First-principles data

r²SCAN+rVV10 gives trigonal Pb2CdI6 in P-31m, trigonal (remark: doubtful) an average electron effective mass of 0.60 m₀. revTPSS gives orthorhombic Fe2CoPt2Ni3 in Pmmm, orthorhombic a D(E) averaged from about 0.2 eV below to about 0.2 eV above EF of 0.568 states/eV per atom, a spin polarisation in the vicinity of the Fermi level of -39.08 % and a largest local magnetic moment (spin contribution) of 3.026 Bohr magnetons. hybrid DFT (HSE06) predicts that trigonal InGa3Al4N8 in P3m1, trigonal has a calculated bandgap energy of 2.62 eV. TPSSh gives trigonal Pt5S8Se2 in P-3m1, trigonal (at 1 GPa) a calculated bandgap energy of 0.73 eV. DFT (PBEsol) gives monoclinic Pb5Se3Te2 in C2/m, monoclinic (at 1.5 GPa) (remark: doubtful: the gap is so narrow that the bands may be inverted) an average electron effective mass of 0.11 m₀. PET-OMat-S (machine-learned potential) predicts that Pb4MgSe2Te3 in I4mm has a ΔEf of -0.53 eV atom⁻¹. DD-r²SCANH predicts that C16H10ZnN4S4 in C2 (+2% biaxial strain in the (010) plane, other dimensions held) has a calculated direct band gap of 4.999 eV. PET-OMAD-S (machine-learned potential) gives monoclinic VNi2Si in P2_1/m, monoclinic (at 10 GPa) a mean atomic volume of 10.9 Å³/atom. DFT (r2SCAN) predicts that MnP-type molybdenum monoarsenide (+2% biaxial strain in the (001) plane) has a maximum first-shell Mo–neighbour separation r_max of 2.686 Å and a lattice strain perpendicular to the (001) planes of -1.730 %. PET-OMat-S (machine-learned potential) predicts that Ga2Al2N3P in Cm has a mean atomic volume of 13.3 Å³/atom. SOGGA predicts that rhombohedral Hf4AuCu2Ga in R-3m, rhombohedral has a D(E) averaged from about 0.2 eV below to about 0.2 eV above EF of 0.885 states/eV per atom. DFT (r2SCAN) predicts that hexagonal Hf4C2TeSe in P-6m2, hexagonal has a stiffness matrix element C33 of 312.6 GPa, a stiffness matrix element C44 of 123.3 GPa, a Poisson's ratio νH in the Hill approximation of 0.214, a vL (polycrystal) of 5.130 km/s, a vt (polycrystal) of 3.095 km/s and a Debye temperature ΘD from the average sound velocity of 398.6 K. DFT (LDA) gives BiSbS3 in Cc (remark: doubtful: it includes the strain energy of another functional's geometry) a ΔEf of -0.33 eV atom⁻¹. DFT (r2SCAN) predicts that hexagonal MnPd3 in P6_3/mmc, hexagonal has a unit-cell parameter a of 5.541 Å, a lattice constant c of 4.492 Å, a calculated density of 10.40 g/cm3 and a mean distance to the closest neighbouring atom of 2.753 Å. DFT (PBEsol) predicts that orthorhombic Ti5Ir6Cu in Immm, orthorhombic has a lowest ω_opt(Γ) (< 0 if imaginary) of 58.41 cm^-1. GLLB-SC predicts that rhombohedral KLiNb2S6 in R3, rhombohedral (+3% biaxial strain in the (10-10) plane) has a directionally averaged hole effective mass (harmonic mean) of 0.849 m₀. DFT (r2SCAN) gives rhombohedral RbCl3 in R-3m, rhombohedral (remark: doubtful) a directionally averaged hole effective mass (harmonic mean) of 2.348 m₀. DFT (r2SCAN) predicts that Zr2Ta3Cr in R-3m has a unit-cell parameter a of 5.666 Å, a lattice constant c of 12.24 Å, a calculated density of 11.38 g/cm3, a mean distance to the closest neighbouring atom of 2.753 Å, a distance from tantalum to the closest atom in its first coordination shell of 2.615 Å and a maximum first-shell Ta–neighbour separation r_max of 3.221 Å. MACE-MPA-0 (machine-learned potential) gives monoclinic W2Nb2C3 in C2/m, monoclinic an isotropic shear modulus μ (Hill approximation) of 110.9 GPa, a VRH Young's modulus of 290.2 GPa, a Poisson's ratio νH in the Hill approximation of 0.308, a vL (polycrystal) of 5.888 km/s, a vt (polycrystal) of 3.100 km/s and a Debye temperature ΘD from the average sound velocity of 449.3 K. DFT (r2SCAN) predicts that monoclinic W3Mo2Ru3 in Pm, monoclinic (at 15 GPa) has a unit-cell parameter a of 5.399 Å, a lattice constant b of 4.355 Å, a lattice constant c of 5.399 Å, a calculated density of 15.03 g/cm3, a mean distance to the closest neighbouring atom of 2.613 Å and a distance from tungsten to the closest atom in its first coordination shell of 2.580 Å. DFT (PBEsol) predicts that orthorhombic Mg3SSeTe in Imm2, orthorhombic has an εs of 7.5. rev-vdW-DF2 predicts that trigonal Ta2VSnSe8 in P3m1, trigonal has a mean atomic volume of 22.8 Å³/atom. DFT (PBEsol) gives orthorhombic WCoFe6 in Fmmm, orthorhombic (remark: doubtful) a D(E) averaged from about 0.2 eV below to about 0.2 eV above EF of 1.368 states/eV per atom, a spin polarisation in the vicinity of the Fermi level of -16.15 %, a largest local magnetic moment (spin contribution) of 0.962 Bohr magnetons, an E_MAE (easy axis > 0) of 0.017 meV per atom, a MCA energy density (+ easy axis, − easy plane) of 0.252 MJ/m³ and an orbital magnetic moment of the most magnetic element of 0.032 Bohr magnetons. DFT (PBEsol) gives cubic HfMnAuRh in F-43m, cubic (on the lattice of HfMnIrRh) (remark: doubtful: two programs disagree under PBEsol) a stiffness matrix element C11 of 201.2 GPa.